## SrRu2GeAs (I4mm), Fe substituting for Ru, 1 in 10
DFT-HSE06 results
density of states within about 0.4 eV of the Fermi energy: 0.352 states/eV per atom

## (100)-oriented monoclinic SrAgVTe₃ surface (P2₁/m), 7.6 Å thin film
mBEEF results
remark: doubtful
E_vac − EF: 4.8 eV

## orthorhombic Ra₂PdO₃ (Immm)
DFT-HSE06 results
computed band-gap energy: 1.4 eV

## Ga4AlN3P2 (C2), (100) surface, 3.8 Å film
DFT-HSE06 results
remark: doubtful: it includes the strain energy of another functional's geometry
surface energy σ: 1.6 J/m²

## RuCo2Cu (P4/mmm), Fe substituting for Cu, 1 in 8
DFT-r2SCAN results
density of states within about 0.4 eV of the Fermi energy: 0.666 states/eV per atom
electron spin polarization in an energy window around EF: -27.08 %
net μ_spin per cell: 46.57 Bohr magnetons
maximum local spin moment: 2.802 Bohr magnetons

## orthorhombic Pt₂Cu₅Ge (Pbam)
DFT-r2SCAN results
unit cell dimension a: 5.293 Å
length of lattice vector b: 10.55 Å
cell parameter along the c axis: 3.693 Å
ρ: 12.57 g/cm3
mean distance to the closest neighbouring atom: 2.562 Å
smallest interatomic separation: 2.536 Å

## (010)-oriented orthorhombic NiCu₅Al₆ surface (Cmmm), 12.3 Å thin film
r2SCAN+rVV10 results
density of states within about 0.2 eV of the Fermi energy: 0.218 states/eV per atom

## Ti2C (I41/amd), Ga substituting for Ti, 1 in 16
PET-OMat-S (machine-learned potential) results
substitutional energy: 2.0 eV